First-principles data

When the (100) surface of MnFeGe4 (I422) (5.8 Å film) is calculated with PBEsol, the magnetization M is 0.6 Bohr magnetons per atom.
When a neutral C monovacancy (site 3 of 6) in C$_{3}$Si$_{2}$ (R3m, no. 160) (40-atom cell) is calculated with PBEsol, the mean outward NN displacement Δr around the defect is 0.143 Å and the maximum displacement of a host atom from its unrelaxed position is 0.537 Å.
We ran PBEsol on a neutral Ta monovacancy in ZrTa$_{3}$C$_{4}$ (zirconium tantalum carbide) (Pm$\bar{3}$m, no. 221) (32-atom cell, from the pure elements) and found that its formation energy is 5.2 eV.
We ran PET-MAD-S 1.6+D3(BJ) (machine-learned potential) on a sheet of Ga$_{2}$TeSe (R3m, no. 160) (1 layer) and found that its cleavage energy E$_{cl}$ is 0.3 J m-2.
When vanadium on the Ta site in half-Heusler RuTaSb (1 in 8) is calculated with PBEsol (remark: doubtful), the calculated widest band gap in the vicinity of the Fermi level is 0.412 eV.
When a neutral Sn monovacancy (next to 3 S and 3 Se) in SnSSe (P3m1, no. 156) (36-atom cell, from the pure elements) is calculated with PBE+D3(BJ), the formation energy is 5.0 eV.
We ran PBEsol on Li$_{3}$TlTe$_{3}$ (lithium thallium telluride) (Pm$\bar{3}$m, no. 221) and found that its B$_{0}$ is 31 GPa.
When the (100) surface of TiSi (Cmmm) (9.0 Å film) is calculated with r2SCAN+rVV10, the average DOS within approximately ±0.2 eV of the Fermi level is 0.712 states/eV per atom.
When FePtGa$_{2}$ intermetallic (P4/mmm, no. 123) is calculated with SevenNet-0 (machine-learned potential), the elastic stiffness coefficient c$_{44}$ is 53.39 GPa and the VRH Poisson's ratio is 0.373.
When Co on the Ru site (next to 3 Ge, 6 Ru and 4 Si) in Ru$_{2}$GeSi (P2$_{1}$, no. 4) (1 in 16) is calculated with HSEsol, the total spin moment per cell is 1 Bohr magnetons and the maximum local spin moment is 1.598 Bohr magnetons.
When Cl on the S site (site 7 of 7) in W$_{4}$S$_{7}$Se (P3m1, no. 156) (1 in 21) is calculated with PET-OMat-S+D3(BJ) (machine-learned potential), the substitutional energy is 0.8 eV.
When Cd on the In site in L12 InPt$_{3}$ (Pm$\bar{3}$m, no. 221) (1 in 8) is calculated with PBEsol, the substitutional energy is 0.9 eV.
We ran r2SCAN+D3(BJ) on a sheet of Bi$_{3}$SbSe$_{3}$Te$_{3}$ (Cm, no. 8) (1 layer) (remark: doubtful) and found that its harmonic average of the effective mass of holes over crystal directions is 0.369 m_0.
We ran PBE on In$_{3}$Al$_{5}$P$_{4}$As$_{2}$Sb$_{2}$ (Cm, no. 8) and found that its electron effective mass m* is 0.12 m_0.
We ran PBEsol on a neutral Ge-on-Te antisite (next to 3 Bi and 3 Ge) in a sheet of ScGeBiTe$_{4}$ (28-atom cell, from the pure elements) and found that its formation energy is 1.7 eV.
When the (0001) surface of In2S3 (R-3c) (5.8 Å film) is calculated with LDA, the EA is 4.8 eV.
We ran PBEsol on a (001)-oriented surface of Sc$_{2}$GaN$_{3}$ (scandium gallium nitride) (I4/mmm, no. 139) (19.7 Å film) and found that its mean nearest-neighbor separation is 2.128 Å, its slab thickness between the outermost nuclei is 17.37 Å and its minimum nearest-neighbour distance is 2.087 Å.
When the alpha-cristobalite silica (100) surface (P4$_{1}$2$_{1}$2, no. 92) (7.6 Å film) is calculated with PBE, the EA is 2.5 eV. When SiO2 (amorphous) is measured, the electron affinity is 0.9 eV (300 K, approximate).
When a (010)-oriented surface of Ni$_{2}$Cu$_{3}$Al$_{5}$ intermetallic (Cm, no. 8) (8.0 Å film) is calculated with PET-OMat-S (machine-learned potential), the surface energy is 1.5 J m-2.
We ran PBE+D3(BJ) on the CsGeBr$_{2}$Cl (010) surface (Cm, no. 8) (12.0 Å film) and found that its surface energy is 0.2 J m-2.
We ran PBE0@PBE on the (010) surface of LiAsSe2 (Cc) (13.5 Å film) and found that its EA is 4.1 eV.
We ran LDA on the rock-salt indium monotelluride (001) surface (12.6 Å film) and found that its average DOS within approximately ±0.2 eV of the Fermi level is 0.433 states/eV per atom.
When a (11$\bar{2}$0)-oriented surface of ZnSiN$_{2}$ (zinc silicon nitride) (P3m1, no. 156) (4.6 Å film) is calculated with PBE0@PBE, the valence band maximum below the vacuum level is 7.0 eV.
When Si$_{2}$CGe (P3m1, no. 156) is calculated with PBEsol, the a is 3.412 Å, the c lattice constant is 5.976 Å, the density is 3.882 g/cm³, the mean nearest-neighbor separation is 2.036 Å and the minimum nearest-neighbour distance is 1.910 Å.